Simulation summary

Formula & System & Method & Wiberg bond index (WBI) for the Ti-N bond to the departing group \\
\hline
first transition state in the aqueous cleavage of the Ti-N bond of Ti(OH)3-NHTi(OH)3 (a cluster model of the oxidised surface of a nitride of Ti) by H2PO4⁻ & 3 further explicit waters, etchant at 1 mol/L, a path on which the metal first binds the new group; at this point: Ti-O forms & ωB97M-V/SMD//B3LYP-D4 & 0.51 \\